Task: estimate the r2SCAN on r2SCAN+rVV10 geometries result for a C atom (in CH3; bonded to 3 H, and to 3 Ru of the surface) of reacted SiMe3(NHSiMe3) (split into C5H16NSi2 (on Ru) and CH3 (on Ru)) on bare Ru(0001) (coverage 0.99 per nm²) (remark: other products may be lower).
Answer: Bader charge on C in the ground state -0.38 e, Bader charge on C in the core-hole state, including the charge of the hole -1.10 e and gain in QTAIM electron population of the adsorbate due to the core hole (exaggerates the charge transfer) 0.78

Task: estimate the r2SCAN on r2SCAN+rVV10 geometries result for a C atom (bonded to 2 H and 2 C; one of 2 alike) of intact adsorbed BuOH on bare TiN(100) (coverage 0.86 per nm²) (remark: the hole is probably overscreened in this small cell).
Answer: Bader charge on C in the core-hole state, including the charge of the hole -1.08 e and gain in QTAIM electron population of the adsorbate due to the core hole (exaggerates the charge transfer) 0.52

Task: estimate the r2SCAN on r2SCAN+rVV10 geometries result for a C atom (bonded to 3 H and N; one of 8 alike) of intact adsorbed Zr(NMe2)4 on bare alpha-Al2O3 (0001) (at a coverage of 0.73/nm²).
Answer: Bader charge on C in the ground state 0.37 e, Bader charge on C in the core-hole state, including the charge of the hole -0.75 e, gain in QTAIM electron population of the adsorbate due to the core hole (exaggerates the charge transfer) 0.16 and range of initial-state C 1s core-level shifts among like atoms (max − min) 0.16 eV

Task: estimate the r2SCAN on r2SCAN+rVV10 geometries result for a C atom (in CO; bonded to O, and to 3 Mo of the surface) of the adsorbed product of the step Mo(CO)6 → Mo(CO)5* + CO* on adsorbate-free Mo(110) (at a coverage of 0.89/nm²) (remark: the product may have lower forms).
Answer: Bader charge on C in the ground state 0.04 e, Bader charge on C in the core-hole state, including the charge of the hole -0.54 e and gain in QTAIM electron population of the adsorbate due to the core hole (exaggerates the charge transfer) 1.11

Q: What does r2SCAN on r2SCAN+rVV10 geometries give for a C atom (in C5H2F6O2; bonded to H and 2 C) of reacted hexafluoroacetylacetone (enol) (turned into C6H5F6O2 (with CH3 from the slab, on Si)) on α-cristobalite SiO2(101) with 2.4 OSiMe3 and 2.4 OH per nm² (coverage 0.61 per nm²) (remark: one of several forms of this termination; other products may be lower)?
A: The Bader charge on C in the ground state is 0.15 e, the Bader charge on C in the core-hole state, including the charge of the hole is -1.20 e and the gain in QTAIM electron population of the adsorbate due to the core hole (exaggerates the charge transfer) is 0.21.

Task: estimate the r2SCAN on r2SCAN+rVV10 geometries result for a C atom (in C5MoO5; bonded to O and Mo, and to 2 Ru of the surface; one of 2 alike) of reacted Mo(CO)6 (split into C5MoO5 (on Al and Ru) and CO (on Al and Ru)) on clean RuAl(110) surface (at a coverage of 1.00/nm²) (remark: other products may be lower).
Answer: Bader charge on C in the ground state 0.31 e, Bader charge on C in the core-hole state, including the charge of the hole -0.33 e, gain in QTAIM electron population of the adsorbate due to the core hole (exaggerates the charge transfer) 1.00 and range of initial-state C 1s core-level shifts among like atoms (max − min) 0.18 eV

Task: estimate the DFT (r2SCAN) result for C on O's site next to N on O's site in monoclinic ZrO2 (P21/c) (charge +1, on the O site with 3 Zr at 2.05 to 2.16 Å, atom: C with 1 N at 1.28 Å and 4 Zr at 2.34 to 2.84 Å, part of the defect).
Answer: ground-state Bader charge of C -0.09 e

Q: What does r2SCAN on r2SCAN+rVV10 geometries give for a C atom (bonded to O and Co, and to Ir of the surface) of intact adsorbed CoCp(CO)2 on adsorbate-free Ir(111) (at a coverage of 0.98/nm²) (remark: partly dissociated, with a bond stretched by over 18%; at best metastable, as a reacted form is lower)?
A: The Bader charge on C in the ground state is 0.87 e, the Bader charge on C in the core-hole state, including the charge of the hole is 0.14 e and the gain in QTAIM electron population of the adsorbate due to the core hole (exaggerates the charge transfer) is 1.07.

Q: What does r2SCAN on r2SCAN+rVV10 geometries give for a C atom (in C8H8O2Ru; bonded to H, 2 C and Ru; one of 4 alike) of reacted tricarbonyl(1,3-cyclohexadiene)ruthenium (split into C8H8O2Ru (on Cu) and CO (on Cu)) on adsorbate-free Cu(111) (at a coverage of 1.14/nm²) (remark: other products may be lower)?
A: The Bader charge on C in the ground state is -0.14 e, the Bader charge on C in the core-hole state, including the charge of the hole is -1.17 e, the gain in QTAIM electron population of the adsorbate due to the core hole (exaggerates the charge transfer) is 0.73 and the range of initial-state C 1s core-level shifts among like atoms (max − min) is 0.29 eV.

Q: What does r2SCAN on r2SCAN+rVV10 geometries give for a C atom (in C12H15Ru; bonded to 2 H and 2 C; one of 2 alike) of reacted (benzene)(1,3-cyclohexadiene)ruthenium (turned into C12H15Ru (with H from the slab, on Si)) on Si0.5Ge0.5(100)-(2×1), with one H on each dimer atom (coverage 0.82 per nm²) (remark: one random arrangement of the alloy; other products may be lower)?
A: The Bader charge on C in the ground state is 0.02 e, the Bader charge on C in the core-hole state, including the charge of the hole is -1.08 e and the gain in QTAIM electron population of the adsorbate due to the core hole (exaggerates the charge transfer) is 0.22.

Q: What does r2SCAN on r2SCAN+rVV10 geometries give for a C atom (in C2H4O; bonded to H, O and C, and to Si of the surface) of reacted MeCHO (inserted into a surface Si-Si bond) on Si(100)(2×1) with 0.5 ML OH and 0.5 ML H paired on each dimer, with OH confined to one side of the row (at a coverage of 0.85/nm²) (remark: other products may be lower)?
A: The Bader charge on C in the ground state is -0.14 e, the Bader charge on C in the core-hole state, including the charge of the hole is -0.82 e and the gain in QTAIM electron population of the adsorbate due to the core hole (exaggerates the charge transfer) is 0.36.

Q: What does r2SCAN on r2SCAN+rVV10 geometries give for a C atom (bonded to H, 2 C and Pd; C-C 1.42 Å, C-Pd 2.06 Å) of gaseous (allyl)(cyclopentadienyl)palladium (PdCp(allyl)) (isolated-molecule calculation)?
A: The Bader charge on C in the ground state is -0.07 e and the Bader charge on C in the core-hole state, including the charge of the hole is -1.20 e.